Simulation summary

Q: What does DFT-PBEsol give for a neutral Sc-on-Ag antisite in ScAgZn2 [Fm-3m] (32-atom cell)?
A: The density of states within about 0.4 eV of the Fermi energy is 0.432 states/eV per atom.

Q: What does PET-OMat-S (machine-learned potential) give for Ti2Si3C5 [Cm, No. 8]?
A: The VRH shear modulus G is 78.40 GPa, the Hill Young's modulus EH is 205.6 GPa, the Hill-averaged Poisson ratio is 0.311, the longitudinal wave velocity of the polycrystalline aggregate is 9.130 km/s, the transverse sound velocity vt of the polycrystalline aggregate is 4.781 km/s and the Debye temperature (elastic) is 702.9 K.

Q: What does PBEsol+D3 give for B4PAsBiSb [Pm, No. 6] (remark: doubtful: it includes the strain energy of another functional's geometry)?
A: The ΔH_mix relative to B4PAsSb2 (R3m) and B4PAsBi2 (R3m) is 2.547 meV per atom.

Task: estimate the DFT-HSE06 result for a neutral P antisite on the Al site (PAl) (site 3 of 3) in InAl3P2As2 [P1, No. 1] (relative to the pure elements, supercell of 32 atoms) (remark: doubtful: it includes the strain energy of another functional's geometry).
Answer: defect formation energy 3.41 eV

Q: What does DFT-PBEsol give for a neutral vacancy on the Se sublattice (VSe) (next to 1 Mn and 2 Pt) in a sheet of MnPt2Se6 (27-atom simulation cell)?
A: The workfunction is 5.34 eV.

Q: What does SevenNet-0 (machine-learned potential) give for Hf3Ga3AlTl5 [F222, No. 22]?
A: The volume is 21.5 Å3/atom.

Q: What does r²SCAN+D3(BJ)-ATM give for a neutral vacancy on the Cl sublattice (VCl) (2-fold site) in KAgCl3 [C2/c, No. 15] (relative to the pure elements, supercell of 30 atoms) (remark: doubtful: it includes the strain energy of another functional's geometry)?
A: The defect formation energy is 1.28 eV.

Q: What does DFT-HSE06 give for Hf3ZrNi4Ga2Bi2 [C2]?
A: The mean separation ⟨d⟩ between bismuth and its 4 closest neighbors is 2.633 Å.

Task: estimate the DFT-r2SCAN result for the NiAgAl2(110) surface [P4/mmm, No. 123] (film 12.3 angstroms in thickness).
Answer: average distance from each atom to its closest neighbor 2.523 Å, height difference between the highest and lowest nuclei in the film 10.35 Å and smallest interatomic separation 2.363 Å

Task: estimate the HISS result for the Cr2CoB2(101) surface [P4/mbm, No. 127] (film 9.1 angstroms in thickness).
Answer: density of states within about 0.2 eV of the Fermi energy 0.117 states/eV per atom, electron spin polarization in an energy window around EF -10.56 % and largest on-site spin moment 3.492 μB

Q: What does DFT-HSE06 give for Co3Ni5 [P2/m, No. 10] (remark: doubtful: the cells may be in different spin or electronic states, so their differences needn't come from the stated change)?
A: The density of states within about 0.4 eV of the Fermi energy is 0.288 states/eV per atom, the electron spin polarization in an energy window around EF is -32.69 % and the largest on-site spin moment is 2.179 μB.

Q: What does DFT (LDA) give for substitutional Zr on the Ir site (ZrIr) in CsCl-type IrAl (1/16 substitution) (remark: doubtful: it includes the strain energy of another functional's geometry)?
A: The substitution energy E_sub is 2.90 eV.